Computed values

* OsAl (space group Pm-3m), Zr migration by the vacancy mechanism, starting from Zr on Os's site and a vacancy of Os, whose lowest pair has Zr moved to Al's site: PBEsol on r²SCAN geometries (remark: the same calculation in r2SCAN missed its lab check; an upper bound) activation energy of diffusion at a fixed vacancy concentration 2.94 eV
* zirconium diboride (ZrB₂) (space group P6/mmm, hexagonal), vanadium diffusion by exchange with a vacancy, replacing zirconium, with a zirconium-site vacancy as its partner: RPBE on r²SCAN geometries (remark: the same calculation in r2SCAN missed its lab check; may not be converged with the cell's size) activation energy of diffusion at a fixed vacancy concentration 5.08 eV
* platinum dialuminide (PtAl₂) (space group Fm-3m, cubic), Fe diffusion by exchange with a vacancy, replacing aluminum, with an aluminum-site vacancy as its partner: RPBE on r²SCAN geometries (remark: the same calculation in r2SCAN missed its lab check) activation energy of diffusion at a fixed vacancy concentration 0.87 eV
* ScAl (space group Pm-3m, cubic), Ir diffusion by exchange with a vacancy, replacing aluminum, with an aluminum-site vacancy as its partner: optB86b-vdW on r²SCAN geometries (remark: the same calculation in r2SCAN missed its lab check; the whole cell distorts, so it may depend on the cell's size; an upper bound) activation energy of diffusion at a fixed vacancy concentration 2.32 eV
* Ta₂AlC (space group P6₃/mmc, hexagonal), Sb diffusion by exchange with a vacancy, replacing aluminum, with an aluminum-site vacancy as its partner: PBEsol on r²SCAN geometries (remark: the same calculation in r2SCAN missed its lab check) activation energy of diffusion at a fixed vacancy concentration 0.29 eV